DFT results

formula & system & theory & remark & ²⁵Mg nuclear quadrupole coupling constant [MHz] \\
\hline
rock-salt magnesium monoxide & N–vacancy defect pair (N$_{O}$–V$_{O}$), charge +2, spin 1/2, about C2 symmetry, nucleus: Mg with 5 O at 2.08 to 2.13 Å and 1 N at 2.22 Å, 2.22 Å from the atom with the most spin, mean of 2 alike & DD-PBE0 on HSE06 geometries & the sign means little, as η is near 1 & 1.35 \\